Q: What does GGA-PBEsol give for Cu2In5 (I4/mmm) (at 8 GPa)?
A: The density of electronic states g(E) within roughly 0.2 eV on either side of the Fermi level is 0.409 states/eV per atom.